Calculated properties

orthorhombic AlGd$_{2}$Ni$_{2}$ (space group Immm)
functional: Meep, on r2SCAN
image contrast of the mask's dense lines: 94.5 %
best focus (BF) difference between two pitches on the photomask: 9.9 nm

hexagonal dicobalt germanide (space group P6$_{3}$/mmc), double counting: fixed, bands: r2scan, kelvin: 600
functional: r2SCAN+DMFT at 600 K with a fixed double counting, paramagnetic, with an assumed rate for phonons
remark: with mostly assumed scattering
DMFT resistivity at 600 K: 66 μΩ·cm

tetragonal Ce$_{2}$Ni$_{3}$Si$_{4}$Zn (space group P$\bar{4}$m2)
functional: r²SCAN
volume: 15.8 Å³ per atom

tetragonal Mg$_{2}$Sc$_{3}$Zr (space group P4/mmm)
functional: r²SCAN
r2SCAN square-wire resistivity ρ (w = 8 nm, T = 300 K, any SOC correction included): 46.5 μΩ·cm
τ$_{Drude}$ (300 K, r2SCAN, SOC-corrected where applicable): 10.7 fs
phonon-limited electrical resistivity at 77 K from the Ziman formula: 7.03 μΩ·cm
plasma frequency (r2SCAN, with any SOC correction): 3.21 eV
(1/ρ)(dρ/dT) of the phonon-limited resistivity at room temperature in r2SCAN with any SOC correction: 0.360 % per K
ρ$_{max}$/ρ$_{min}$ over directions (r2SCAN, SOC-corrected where applicable): 2.36

monoclinic Fe$_{3}$Mn$_{3}$O$_{16}$P$_{4}$(10$\bar{1}$) (space group P2$_{1}$)
functional: r²SCAN
surface formation energy: 0.66 J m-2

tetragonal CaO$_{5}$Sr$_{4}$ (space group I4/m)
functional: r2SCAN0
net spin moment: 0.00 Bohr magnetons per atom

monoclinic Hf$_{6}$NSc(001) (space group C2/c)
functional: r²SCAN
work function φ: 3.20 eV

monoclinic AgAlCdTe$_{3}$ (space group Cm)
functional: r2SCAN+rVV10
net spin moment: 0.00 Bohr magnetons per atom

DyPSe4 (space group P-1, #2)
functional: HSE06
remark: 4f levels left out
calculated band gap: 2.32 eV

monoclinic AlGe (space group P2$_{1}$/c)
functional: r²SCAN
ρ$_{calc}$: 3.93 g/cm³
E$_{coh}$: 3.70 eV atom⁻¹

monoclinic MnO$_{8}$Pd$_{2}$Zn$_{2}$ (space group C2/m)
functional: r²SCAN
ρ$_{calc}$: 6.18 g/cm³
ΔE vs. competing phases: 39 meV atom⁻¹
E$_{coh}$: 4.03 eV atom⁻¹

monoclinic Cu$_{3}$GaIn$_{2}$S$_{6}$ (space group C2)
functional: HSE06
calculated band gap: 1.55 eV